DFT results

reaction Ru(Me-amd)* → Ru(CH3NC(CH3)NCH2)* + H* on Ru/Si-terminated CsCl-type RuSi(110), Me-amd: N,N'-dimethylacetamidinate by rev-vdW-DF2 (remark: this method missed its lab check) → forward barrier Ea,fwd, referenced to the adsorbed reactant 0.87 eV
dissociative electron ionisation of an isolated InH(OH2) molecule giving neutral In(OH2), H⁺ and 2 outgoing electrons by ωB97M-V//ωB97X-D3(BJ) (remark: not checked against measurements) → thermodynamic threshold (T = 0 K) 16.08 eV
oxygen vacancy in amorphous In–Ga–Zn–O (In:Ga:Zn = 1:3:2), mean over 3 sites with 2 In + 1 Ga + 1 Zn around the O site, Fermi level at the conduction band minimum, against ½O2 by HSE06 (remark: a learned potential made the glass; not checked against measurements) → ΔEf (charge +2) 4.34 eV, ΔEf (charge 0) 3.29 eV
Si(100)-(2×1), with one F on each dimer atom, etch step (*Si)GeF3 + *Si-F → *Si + *Si + GeF4(g) (GeF4 leaving, with a neighbour's F; once the site has reacted with 2 F2; Ge in place of the reacting Si atom), 1.18 nm² cell by transition-state theory on rev-vdW-DF2//r2SCAN+rVV10 (remark: r2SCAN+rVV10 missed its lab check on barriers) → log10 of the rate constant of the barrier-crossing step at 25 °C, with k in s⁻¹ -23.9, log10 of the rate constant of the barrier-crossing step at 250 °C, with k in s⁻¹ -7.8, log10 of the rate constant of the barrier-crossing step at 600 °C, with k in s⁻¹ 0.8
monoclinic HfO2 (space group P21/c), Mn on Hf's site, charge +1, spin 2, about C1 symmetry, nucleus: Hf with 7 O at 2.04 to 2.22 Å, 3.1 Å from the atom with the most spin by r2SCAN on HSE06 geometries (remark: hardly checked against measurements for such a metal; the ground state is unsure; the isotropic part lacks core polarization) → ¹⁷⁷Hf Fermi contact hyperfine interaction 6.28 MHz, b(¹⁷⁷Hf) in A∥ = a + 2b 0.39 MHz
model native oxide of W: a-WO3, 4.1 OH nm⁻², reaction [C2H3O2]* + Ru(tmm)(CO)3 → [C2H3O2]Ru(tmm)(CO)2* + CO (Ru(tmm)(CO)3 = tricarbonyl(trimethylenemethane)ruthenium) at a full inhibitor layer of acetic acid (bound by AcOH + OH* → C2H3O2* + H2O; 3.4 per nm²), 10 Pa gas pressure, 1.46 nm² cell by transition-state theory on HSE06-D3(BJ)//r2SCAN+rVV10 (remark: not checked against measurements; an unconfirmed saddle; one patch of a glass that a learned potential made; with estimated vibrations) → common logarithm of the forward reaction rate coefficient (per second, from the adsorbed state) at 250 °C -6.1
bare monoclinic ZrO2(-111), O atom (in CHO2; bonded to C, and to Zr of the surface; one of 2 alike) of reacted HCOOH (split into CHO2 (on Zr) and H (on O)), coverage 0.75 per nm² by r2SCAN on r2SCAN+rVV10 geometries (remark: other products may be lower) → O Bader charge (ground state) -1.26 e, net Bader charge of the core-ionized oxygen atom, core-hole charge included -0.73 e, extra electrons in the adsorbate's Bader volumes with the core hole relative to the ground state (overestimate of charge transfer) 0.21
a-InGaZnO4 (cooling rate 3 K/ps), O atom (bonded to 2 In and 1 Ga; 2.86 Å from the defect) at interstitial H (charge -1; as H on metal; nearest metals In at 1.8 Å, Ga at 2.7 Å, Zn at 2.9 Å, Ga at 2.9 Å and In at 2.9 Å) by HSE06 on r2SCAN geometries (remark: such values missed their lab check; a learned potential made the glass; usually not the lowest form at this charge; includes a lasting rearrangement of the glass) → NQCC C_Q for ¹⁷O 5.36 MHz